DFT results

near-interface N vacancy in SiO<sub>2</sub>/Si<sub>3</sub>N<sub>4</sub>, 0.7 Å deep in amorphous Si<sub>3</sub>N<sub>4</sub> measured from interface 1, site bonded to 3 Si atoms, Fermi level at its own VBM, N<sub>2</sub> molecules as reservoir by HISS (remark: one site in one model; not checked against measurements) => E<sub>f</sub> (q = 0) 5.14 eV, E<sub>f</sub> (q = -1) 8.52 eV
CH<sub>3</sub>NCH<sub>2</sub>O on the (111) surface of copper by r2SCAN+rVV10//rev-vdW-DF2 (remark: the same calculation in rev-vdW-DF2 missed its lab check) => ΔE<sub>form</sub> (ref. CH<sub>4</sub>(g), NH<sub>3</sub>(g), H<sub>2</sub>O(g), H<sub>2</sub>(g)) 2.72 eV